Calculated properties

[r2SCAN meta-GGA] near-interface O vacancy in HfO2/Ge(001), 4.6 Å into the amorphous HfO2 from interface 1, the upper (001) face of Ge against HfO2, at a site bonded to 3 Hf, Fermi level at the VBM of Ge, against O2 molecules (remark: one site in one model; includes a wider rearrangement of the stack; a lower structure may be missing; not checked against measurements): ΔEf, charge state +2 = 1.79 eV
[optB88-vdW//rev-vdW-DF2] OH on Ir(211) with 1.8 preadsorbed CH2CHCH2 per nm², 1.09 nm² cell (remark: the same calculation in rev-vdW-DF2 missed its lab check on clean surfaces): formation energy ΔEf with respect to gaseous H2O and H2 = -0.60 eV, ΔΔE_ads vs. clean surface (positive = weaker binding) = 0.10 eV
[HSE06 hybrid DFT] O_i near the a-HfO2/a-InGa3Zn2O8 interface, 3.4 Å into the amorphous HfO2 from interface 2, bonded to 2 Hf + 1 O at charge +2, bonded to 3 Hf at charge -2, Fermi level at the VBM of amorphous InGa3Zn2O8, against O2 molecules (remark: one site in one model; not checked against measurements): ΔEf, charge state 0 = 1.06 eV
[RPBE//rev-vdW-DF2] SiHI2 adsorbed on the Co/Si-terminated (100) surface of CoSi precovered with 3.2 Me-amd per nm², 1.56 nm² cell, Me-amd: N,N'-dimethylacetamidinate (remark: the same calculation in rev-vdW-DF2 missed its lab check on clean surfaces; the layer has a lower arrangement that the search missed): formation energy relative to HI(g), SiH4(g) and H2(g) = -0.25 eV
[RPBE//rev-vdW-DF2] SiH3SiH2SiH2 adsorbed on the CH3-precovered Si-terminated NbSi2(10-12) surface (7.8 CH3/nm²), 1.53 nm² cell (remark: the same calculation in rev-vdW-DF2 missed its lab check on clean surfaces; the surface itself rearranges; an adsorbed state may be short-lived; may include a further rebuilding of the surface): formation energy ΔEf with respect to gaseous SiH4 and H2 = 1.25 eV, ΔΔE_ads vs. clean surface (positive = weaker binding) = 1.68 eV
[HSE06 (relaxed in HSE06)] oxygen interstitial (O_i) in low-density amorphous InGaZnO4, density 5.24 g/cc, mean over sites, Fermi level at the conduction band minimum, against ½O2 (remark: a learned potential made the glass; not checked against measurements, and a related check on crystals missed): ΔEf (charge -1) = 0.11 eV
[r2SCAN meta-GGA] Ga vacancy near the interface of SiO2 on the polar faces of GaN, 3.9 Å into the GaN from interface 2, the N face, (000-1), of GaN against SiO2, at a site bonded to 4 N, Fermi level at the VBM of GaN, against α-Ga (remark: one site in one model; not checked against measurements): ΔEf, charge state 0 = 7.37 eV, ΔEf, charge state -1 = 8.24 eV, ΔEf, charge state -2 = 9.52 eV
[RPBE//rev-vdW-DF2] O atom adsorbed on Rh(211) at an O precoverage of 7.9 nm⁻², 1.78 nm² cell (remark: the same calculation in rev-vdW-DF2 missed its lab check on clean surfaces; the layer rearranges into a higher form than its reference, and a lower one may exist): formation energy ΔEf with respect to gaseous H2O and H2 = 1.42 eV
[optB88-vdW//rev-vdW-DF2] adsorbate cyclo[CH2CH2CH2CHCHCH] on a RuAl(110) slab with Al and Ru both in the terminating layer (remark: the same calculation in rev-vdW-DF2 missed its lab check): formation energy ΔEf with respect to gaseous CH4 and H2 = 4.25 eV
[r²SCAN+rVV10//rev-vdW-DF2] Zr(N(CH3)2)2 adsorbed on Al-terminated D023-ZrAl3(110) (remark: the same calculation in rev-vdW-DF2 missed its lab check): formation energy referenced to solid Zr and gas-phase CH4, NH3 and H2 = 1.34 eV
[HSE06 hybrid DFT] amorphous Ga-Zn-O (Ga:Zn = 5:1) containing one interstitial O2 molecule, at a site beside a void where it rests at charge 0 as a triplet O2 molecule, with O bonded to no metal, and O bonded to no metal, Fermi level at the conduction band minimum, against O2 gas (remark: a learned potential made the glass; not checked against measurements, and a related check on crystals missed; without dispersion; one site in one model): ΔEf (charge 0) = 0.99 eV, ΔEf (charge -1) = -0.54 eV, ΔEf (charge -2) = -1.40 eV
[r2SCAN meta-GGA] interstitial O in amorphous In-Ga-Zn-O with an In:Ga:Zn atomic ratio of 2:3:1, at a site where it rests at charge 0 as a peroxide ion, with O bonded to Ga at 2.09 Å, In at 2.26 Å, In at 2.42 Å, and O bonded to In at 2.18 Å, In at 2.28 Å, Fermi level at the conduction band minimum, against ½O2 (remark: a learned potential made the glass; not checked against measurements, and a related check on crystals missed; one site in one model): ΔEf (charge 0) = 0.67 eV
[r2SCAN meta-GGA] Al_In near the a-HfO2/a-In3GaZn2O8 interface, 0.6 Å into the amorphous In3GaZn2O8 from interface 2, at a site bonded to 6 O, Fermi level at the VBM of amorphous In3GaZn2O8, against fcc Al and tetragonal In (remark: one site in one model; not checked against measurements): ΔEf, charge state 0 = -2.96 eV
[HISS] a Si vacancy near the interface of SiO2 on 4H-SiC(1-100), 1.1 Å into the 4H-SiC from interface 2, at a site bonded to 3 C + 1 O, Fermi level at the VBM of 4H-SiC, against Si (remark: one site in one model; includes a wider rearrangement of the stack; its rebonding leaves an atom further out short of a bond; not converged with the cell's size; not checked against measurements): ΔEf, charge state -3 = 16.91 eV, ΔEf, charge state -4 = 21.23 eV
[rev-vdW-DF2] Co(CO)2 on Al/Co-terminated CoAl(110) in the presence of preadsorbed Al(CH3) (6.6 × 10¹⁴ cm⁻²), 0.91 nm² cell (remark: this method missed its lab check on clean surfaces; the layer rearranges into a higher form than its reference, and a lower one may exist; an adsorbed state may be short-lived): formation energy referenced to solid Co and gas-phase CH4, H2O and H2 = 2.53 eV
[HSE06 hybrid DFT] O_i near the a-ZrO2/a-Al2O3 interface, 5.3 Å into the amorphous ZrO2 from interface 1, bonded to 3 Zr at charge +2, bonded to 3 Zr at charge -2, Fermi level at the VBM of amorphous ZrO2, against O2 molecules (remark: one site in one model; not checked against measurements): ΔEf, charge state 0 = 0.25 eV